Computed values

Ga6Te2Se3S (Cm), sheet, 1 layer
functional: PBEsol+D3(BJ)
remark: doubtful
electron affinity: 3.60 eV

triclinic ordered ReS0.5SeTe0.5 (P-1), nanosheet, 2L
functional: HSE06+D3
electron affinity: 3.84 eV